Calculated properties

With DFT-PBEsol, we obtain for Ga2LaSr (space group Amm2) (remark: without LO-TO splitting) a maximum zone-center phonon frequency (no LO-TO splitting) of 184 cm⁻¹.
Calculations on In4TaHf (space group P4/mmm) with hybrid DFT (HSE06) (remark: without LO-TO splitting) yield a maximum zone-center phonon frequency (no LO-TO splitting) of 166 cm⁻¹.
With DFT-PBEsol, we obtain for ZnCs2GeTe4 (space group I-42m) (fixed Cs2ZnSnTe4 cell) (remark: without LO-TO splitting) a maximum zone-center phonon frequency (no LO-TO splitting) of 225 cm⁻¹.
With DFT (LDA), we obtain for Pt2Ta (space group I4/mmm) (remark: without LO-TO splitting) a maximum zone-center phonon frequency (no LO-TO splitting) of 181 cm⁻¹.
Calculations on RuPdNi2Si8 (space group P4/mmm) with hybrid DFT (HSE06) (remark: without LO-TO splitting) yield a maximum zone-center phonon frequency (no LO-TO splitting) of 429 cm⁻¹.
With PET-OMat-S (machine-learned potential), we obtain for ordered Cd0.2Zn0.8S (space group R3m) (remark: without LO-TO splitting) a maximum zone-center phonon frequency (no LO-TO splitting) of 332 cm⁻¹.
With hybrid DFT (HSE06), we obtain for C15 TiCo2 (space group Fd-3m) (+2% biaxial strain in the (110) plane) (remark: without LO-TO splitting) a maximum zone-center phonon frequency (no LO-TO splitting) of 376 cm⁻¹.
With hybrid DFT (HSE06), we obtain for MoSi (space group P2_13) (remark: without LO-TO splitting) a maximum zone-center phonon frequency (no LO-TO splitting) of 446 cm⁻¹.
Calculations on ordered Hg0.5Zn0.5SnSb2 (space group I-4) (sheared by +1.5% between the [110] and [001] axes) with PET-OMat-S (machine-learned potential) (remark: without LO-TO splitting) yield a maximum zone-center phonon frequency (no LO-TO splitting) of 174 cm⁻¹.
Calculations on GaTa2C (space group R3m) with MACE-MPA-0 (machine-learned potential) (remark: without LO-TO splitting) yield a maximum zone-center phonon frequency (no LO-TO splitting) of 515 cm⁻¹.
Calculations on SnScAl2 (space group P4/mmm) with PET-OMat-S (machine-learned potential) (remark: without LO-TO splitting) yield a maximum zone-center phonon frequency (no LO-TO splitting) of 269 cm⁻¹.
Calculations on ordered Mg0.125Hg0.875S0.125Se0.875 (space group P3m1) with PET-MAD-S 1.6 (machine-learned potential) (remark: without LO-TO splitting) yield a maximum zone-center phonon frequency (no LO-TO splitting) of 296 cm⁻¹.
With PET-OMAD-S (machine-learned potential), we obtain for ordered Cd0.2Zn0.8Se (space group R3m) (remark: without LO-TO splitting) a maximum zone-center phonon frequency (no LO-TO splitting) of 238 cm⁻¹.
With DFT-PBEsol, we obtain for ordered Sn0.5Si2.5C (space group Amm2) (remark: without LO-TO splitting) a maximum zone-center phonon frequency (no LO-TO splitting) of 743 cm⁻¹.
Calculations on Sr2SeTe (space group P4/nmm) with DFT (r2SCAN) (remark: without LO-TO splitting) yield a maximum zone-center phonon frequency (no LO-TO splitting) of 209 cm⁻¹.
With DFT (r2SCAN), we obtain for Ru2MoTi3 (space group P4/mmm) (remark: without LO-TO splitting) a maximum zone-center phonon frequency (no LO-TO splitting) of 354 cm⁻¹.
With DFT (r2SCAN), we obtain for Fr2KYI6 (space group Fm-3m) (remark: without LO-TO splitting) a maximum zone-center phonon frequency (no LO-TO splitting) of 166 cm⁻¹.
Calculations on Ru2Mo (space group Cmcm) with MACE-MPA-0 (machine-learned potential) (remark: without LO-TO splitting) yield a maximum zone-center phonon frequency (no LO-TO splitting) of 183 cm⁻¹.
Calculations on ordered LiBa0.5Ca0.5Bi (space group P-3m1) with DFT-PBEsol (remark: without LO-TO splitting) yield a maximum zone-center phonon frequency (no LO-TO splitting) of 350 cm⁻¹.
With revPBE0, we obtain for ordered AgGaS1.5Te0.5 (space group C2) ((010) plane strained biaxially by +1.5%, remaining dimensions unchanged) (remark: without LO-TO splitting) a maximum zone-center phonon frequency (no LO-TO splitting) of 330 cm⁻¹.
With DFT (r2SCAN), we obtain for ordered Ta0.25Nb0.75NO (space group Cm) (remark: without LO-TO splitting) a maximum zone-center phonon frequency (no LO-TO splitting) of 936 cm⁻¹.
Calculations on ordered GaAs0.2Sb0.8 (space group R3m) with DFT (r2SCAN) (remark: without LO-TO splitting) yield a maximum zone-center phonon frequency (no LO-TO splitting) of 251 cm⁻¹.
With HSE06+D3(BJ), we obtain for N2S3O2 (space group C2/c) (under 6 GPa) (remark: without LO-TO splitting) a maximum zone-center phonon frequency (no LO-TO splitting) of 1267 cm⁻¹.
Calculations on Ba2Br5 (space group Ibam) (-2.25% biaxial strain in the (001) plane, other dimensions held) with DFT-PBEsol (remark: without LO-TO splitting) yield a maximum zone-center phonon frequency (no LO-TO splitting) of 158 cm⁻¹.